Simulation summary

Pb2SrGeTe4 (P2/m) / r²SCAN shifted to the HSE06 gap + SOC / theoretical onset–gap separation (E_onset − E_gap) 0.24 eV / direct absorption edge (α = 10 μm⁻¹) 1.33 eV / direct optical absorption coefficient α at λ = 589 nm 71 per μm / theoretical maximum power conversion efficiency of a 0.5 μm thick solar cell from direct absorption 6.0 %
Cu4Sr3Si2 (C2/m) / r2SCAN / R at λ = 450 nm 50 % / R at λ = 550 nm 55 % / R at λ = 633 nm 57 % / R at λ = 650 nm 58 %
ThMgRb2Te4 (P2/m) / r²SCAN+rVV10 shifted to the HSE06 gap / RI (λ = 589 nm, ⊥ ab plane) 2.60 / index of refraction for a-polarized light (589 nm) 2.91 / refractive index along the b axis at 589 nm 2.92
Co2SbAs (Pmma) / r2SCAN / unsigned quadrupole coupling constant (QCC) of As 43.1 MHz / highest As NQR frequency 21.5 MHz
YCo3Zn2 (P6/mmm) / r2SCAN / net magnetic moment μ 0.69 Bohr magnetons per atom
PdPt2Sn4 (R-3m), 119Sn Mössbauer spectrum / r2SCAN / mean IS (vs. CaSnO3 or SnO2) 1.93 mm/s
Cr3Mo5 (Cmmm) / r2SCAN / N(EF) 0.53 per eV per atom
Zr2RhAl (Amm2) / r2SCAN / interband ε2 at 3 eV 15 / interband ε2 at 5 eV 8.0
Sn2Ni3La (P-62m) / r2SCAN / N(EF) with SOC 0.59 per eV per atom
Mg4Pd15Bi (P4/mmm) / r2SCAN / elastic shear modulus 41.3 GPa / Young's modulus of elasticity 113 GPa / Poisson's ratio ν 0.37 / crystal density 10.1 g/cm³ / bulk modulus B 144 GPa / universal anisotropic index 1.7
WAg3O3F3 (R3) / r2SCAN / 15 component of the elastic stiffness tensor in Voigt notation -2.8 GPa
In3PtPd2La3 (P-62m) / r2SCAN / CIELAB lightness L* 77 / redness (a*) -4 / yellowness (b*) 6 / CIE 1976 a,b chroma 7
NiFr2H4 (P4_2/mnm) / r2SCAN / nearest-neighbour bond length d(Ni–H) 1.52 Å / nearest-neighbour bond length d(Fr–H) 3.16 Å
FeZnCuLaO6 (Pc) / r²SCAN+U / ⟨μ_spin(Fe)⟩ including induced moments 4 μ_B
BiMg3 (I4/mmm) / r2SCAN / interband ε2 at 0.5 eV 36 / interband ε2 at 0.75 eV 38 / interband ε2 at 1 eV 34 / interband ε2 at 1.25 eV 29 / interband ε2 at 1.5 eV 27 / interband ε2 at 2 eV 24
AgDyFr2Cl6 (Fm-3m) / r²SCAN+rVV10 / average Bader volume of Fr 41.6 Å3 / average Bader volume of Ag 18.8 Å3 / average Bader volume of Dy 14.8 Å3 / average Bader volume of Cl 31.1 Å3
C22H46N6S2 (P-1) / r²SCAN+rVV10 / elastic shear modulus 4.7 GPa / Young's modulus of elasticity 12.7 GPa / Poisson's ratio ν 0.33 / crystal density 1.25 g/cm³ / bulk modulus B 11.8 GPa / universal anisotropic index 6.5
Sc2Na3SbS6 (C2/m) / r2SCAN / nearest-neighbour bond length d(Sc–S) 2.61 Å / nearest-neighbour bond length d(Sb–S) 2.72 Å / nearest-neighbour bond length d(Na–S) 2.82 Å
Li2EuGeSeS3 (Cm), 151Eu Mössbauer spectrum / r2SCAN / isomer shift (IS) at the Eu site relative to EuF3 -13.4 mm/s / europium nuclear quadrupole coupling e²Qq -2.73 mm/s / europium electric field gradient (Vzz) -2.17 ×10²¹ V/m² / asymmetry parameter η of the Eu EFG tensor 0.54
TaPbKSe4 (P2_1/m) / r²SCAN+rVV10 / formation energy -0.95 eV per atom
Sn6P2Se3S (C2/m) / r²SCAN+rVV10 / absorptive part ε2 of the interband dielectric function averaged from 800 to 2500 nm 13
K3PuO4(OH)2·2H2O (P2_1/c) / HSE06 / theoretical Eg (direct) 3.87 eV
AlGa2Ti3 (Cmmm) / r2SCAN / R at λ = 450 nm 48 % / R at λ = 550 nm 47 % / R at λ = 633 nm 49 % / R at λ = 650 nm 50 %
BaLa2Te5O14 (C2/c) / HSE06 / theoretical Eg 4.51 eV
NbBa3KO6 (R-3c) / r2SCAN / potassium electric field gradient (Vzz) -7.37 ×10²¹ V/m² / asymmetry parameter η of the K EFG tensor 0.00 / unsigned quadrupole coupling constant (QCC) of K 10.7 MHz / highest K NQR frequency 5.37 MHz / barium electric field gradient (Vzz) -16.8 ×10²¹ V/m² / asymmetry parameter η of the Ba EFG tensor 0.03
CrCd2LiF8 (Cmmm) / r²SCAN + SOC / MAE density 0.016 MJ/m³ / MAE 0.015 meV per magnetic atom / spin magnetisation 0.22 T
Rb3UF7 (Cm) / r²SCAN+U / volume magnetization μ0M 0.098 T
BaCu2Sb2 (C2/m) / r2SCAN / mean atoms-in-molecules (AIM) charge on Ba 1.28 e / mean atoms-in-molecules (AIM) charge on Cu -0.09 e / mean atoms-in-molecules (AIM) charge on Sb -0.55 e
ReLuCa2O6 (P2_1/c) / r2SCAN / average Bader volume of Ca 11.8 Å3 / average Bader volume of Lu 11.4 Å3 / average Bader volume of Re 10.3 Å3 / average Bader volume of O 13.4 Å3
NbV2Si6 (C222) / r2SCAN / Nb 4d orbital occupancy per atom 4.7 / Nb 4d-band center vs. EF (occupied states) -3.08 eV / V 3d orbital occupancy per atom 4.2 / V 3d-band center vs. EF (occupied states) -2.04 eV / Si 3p orbital occupancy per atom 2.7 / Si 3p-band center vs. EF (occupied states) -4.58 eV
C30H40N2O2S4 (P-1) / r²SCAN+rVV10 / nearest-neighbour bond length d(C–H) 1.08 Å / nearest-neighbour bond length d(C–O) 1.23 Å / nearest-neighbour bond length d(C–N) 1.38 Å / first-neighbor distance r(C–C) 1.39 Å / nearest-neighbour bond length d(C–S) 1.72 Å
ZrAu2Rb2Se4 (C222) / r²SCAN+rVV10 / volume 28.6 Å³ per atom